{"formula": "diamond cubic Si", "sg": "Fd-3m", "case": "Se on Si's site next to interstitial F, in its lowest form at each charge", "xc": "r²SCAN", "V_rel (q = +1, EF = VBM) [Å³]": 17.0, "relaxation volume (charge state +1, electron reservoir at the CBM) [Å³]": 14.2, "gradient of formation energy against tensile biaxial strain, (001) plane, charge +1, p-type limit (EF at VBM) [meV/%]": -130, "lowest slope of formation energy vs. tensile strain among defect orientations, uniaxial stress along [110], charge +1, Fermi level at the valence band maximum [meV/%]": -121, "maximum strain derivative of the defect formation energy over orientations, uniaxial tension along [110], charge state +1, Fermi level at the VBM [meV/%]": -1}
{"formula": "monoclinic HfO2(-111), initially bare, with O replaced by 2 F at 10.7 per nm²", "case": "recoil ejection of HfF5 from the surface, HfF5 kicked as a unit along the outward surface normal, shared ligands included, bound by 2 Hf-F and 3 F-Hf bonds, Hf 1.89 Å below the topmost atom, 1.31 nm² supercell, T = 0 K, one 8.789 eV recoil trajectory", "xc": "r2SCAN molecular dynamics", "remark": "may be off, as the trajectory didn't conserve energy well", "potential energy gain after 23.04 fs [eV]": 1.58, "potential energy gain after 47.04 fs [eV]": 2.90, "potential energy gain after 80.04 fs [eV]": 5.13, "potential energy gain after 121.62 fs [eV]": 5.86, "potential energy gain after 177.3 fs [eV]": 4.60, "potential energy gain after 242.74 fs [eV]": 5.27}
{"formula": "Cu", "sg": "No. 225", "case": "free-standing (110) slab, 1.14 nm thick,, 9 atomic layers thick, top surface covered by an ordered hydrogen overlayer at 5.5 atoms nm⁻²", "xc": "r²SCAN", "H height above the topmost atom of the film [Å]": 1.07, "smallest H adatom–Cu nearest-neighbour separation [Å]": 1.63}
{"formula": "bixbyite In2O3", "sg": "No. 206", "case": "phosphorus substituting for oxygen (P_O), charge state +3, P relaxed off-center, resembling an interstitial–vacancy pair", "xc": "HSE", "d(P–O) for the 2 closest O neighboring P or its starting site [Å]": 1.62, "longitudinal force constant between P and each of the 2 nearest O atoms neighboring it or its starting site [eV/Å²]": 22.6, "minimum phosphorus–indium separation within the combined coordination environment of P and its starting site [Å]": 2.43, "radial force constant for the shortest P–In contact (counting In atoms neighbouring P or its unrelaxed site) [eV/Å²]": 10.8, "2nd shortest P–In distance, counting neighbors of P and of its unrelaxed position [Å]": 2.71, "P–In stretching force constant for the 2nd nearest In atom among the neighbors of P and of its initial site [eV/Å²]": 4.6}
{"formula": "alpha-quartz GeO2", "sg": "P3121", "case": "interstitial H next to interstitial H, charge 0, C2 symmetry, atom: one of the defect's two H, with 1 H as neighbours", "xc": "r²SCAN", "largest eigenvalue of the on-site force-constant matrix (all other atoms held fixed) [eV/Å²]": 37.2, "on-site IFC (intermediate axis, other atoms fixed) [eV/Å²]": 1.85, "smallest eigenvalue of the on-site force-constant matrix with all other atoms held fixed [eV/Å²]": 0.84, "harmonic ZPE(H) − ZPE(D) [meV]": 64}
{"formula": "Ni", "sg": "No. 225", "case": "free-standing (111) slab, 0.8 nm thick,, 4-layer slab at 300 K, current in the [1-21] direction", "xc": "GGA-PBEsol", "remark": "not checked against measurements", "Sharvin conductance per unit width [G₀/nm]": 15.5, "area-specific ballistic conductance G_bal/A [×10¹⁵ S/m²]": 1.50, "(G_bal/A)/(G_bal/A)_bulk": 0.790, "CRTA conductivity divided by the bulk value at identical τ": 0.855, "percentage of ballistic conductance carried by majority-spin electrons [%]": 34}
{"formula": "α-cristobalite SiO2(101) with 4.9 single silanols per nm²", "case": "C atom (in C3H11AlNO3; bonded to 3 H and N; one of 3 alike) of the adsorbed product of the step O-AlH2(NMe3)* + O3 → O-AlH(NMe3)(OOOH)* (earlier: AlH3(NMe3) binds at O-H and loses H as H2), coverage 0.61 per nm²", "xc": "PBEsol ΔSCF on r2SCAN+rVV10 geometries", "remark": "its lab check passed, but had no case like this; the product may have lower forms", "binding energy Eb of the carbon 1s level with respect to the vacuum level of the surface without adsorbates (calibrated to one measured line) [eV]": 292.20}
{"formula": "CNH2(ads) on RuAl(110) with Al/Ru termination", "xc": "r2SCAN+rVV10//rev-vdW-DF2", "remark": "the same calculation in rev-vdW-DF2 missed its lab check; the slab's lower magnetic state isn't used", "formation energy relative to CH4(g), NH3(g) and H2(g) [eV]": 0.63}